Calculated properties

compound	case	functional	remark	result
free-standing (110)-cut membrane of rutile-structured GeO2 (P42/mnm) comprising 4 cationic layers	2×1 cell, with 2 HF taken up on each face per 36 Å² cell	r²SCAN+rVV10	not checked against measurements	layer-averaged cation Bader charge (cation layer 1 from the surface, mean of top and bottom) 2.60 e; layer-averaged cation Bader charge (cation layer 2 from the surface, mean of top and bottom) 2.59 e
a free-standing (100) film of 6 cation layers cut from non-polar orthorhombic (Pbcn) ZrO2	indexed on a 5.0 × 5.6 × 5.2 Å cell, with 1 HF taken up on each face per 29 Å² cell	r²SCAN+rVV10	not checked against measurements; the Pbcn crystal isn't quite a minimum	layer-averaged cation Bader charge (cation layer 1 from the surface, mean of top and bottom) 2.66 e; layer-averaged cation Bader charge (cation layer 2 from the surface, mean of top and bottom) 2.67 e; layer-averaged cation Bader charge (cation layer 3 from the surface, mean of top and bottom) 2.68 e
vacuum-separated Hf0.5Zr0.5O2 (112) slab containing 8 cation planes and constructed from the tetragonal structure (space group P42/nmc)	indexed on a 3.6 × 3.6 × 5.2 Å cell, Hf and Zr in alternate planes, with 1 NH3 taken up on each face per 37 Å² cell	r²SCAN+rVV10	not checked against measurements; it may have no barrier to the lower form; sensitive to the arrangement of H; only metastable	mean Bader charge of the cations in cation layer 1 from the higher-vacuum-level face 2.62 e; mean Bader charge of the cations in cation layer 2 from the higher-vacuum-level face 2.65 e; mean Bader charge of the cations in cation layer 3 from the higher-vacuum-level face 2.69 e; mean Bader charge of the cations in cation layer 4 from the higher-vacuum-level face 2.67 e; mean Bader charge of the cations in cation layer 5 from the higher-vacuum-level face 2.68 e; mean Bader charge of the cations in cation layer 6 from the higher-vacuum-level face 2.68 e
vacuum-separated HfO2 (010) slab containing 6 cation planes and constructed from the antipolar orthorhombic structure (space group Pbca)	indexed on a 10.0 × 5.2 × 5.0 Å cell, with 2 × (O replaced by 2 F) on each face per 50 Å² cell	r²SCAN+rVV10	not checked against measurements	layer-averaged cation Bader charge (cation layer 1 from the surface, mean of top and bottom) 2.68 e; layer-averaged cation Bader charge (cation layer 2 from the surface, mean of top and bottom) 2.66 e; layer-averaged cation Bader charge (cation layer 3 from the surface, mean of top and bottom) 2.66 e
unsupported (210) thin film of brookite-phase TiO2 with 4 cation layers	indexed on a 9.2 × 5.4 × 5.1 Å cell, with 4 H2O taken up on each face per 73 Å² cell	r²SCAN+rVV10	not checked against measurements; sensitive to the arrangement of H	mean Bader charge of the cations in cation layer 1 from the higher-vacuum-level face 2.33 e; mean Bader charge of the cations in cation layer 2 from the higher-vacuum-level face 2.35 e; mean Bader charge of the cations in cation layer 3 from the higher-vacuum-level face 2.35 e; mean Bader charge of the cations in cation layer 4 from the higher-vacuum-level face 2.33 e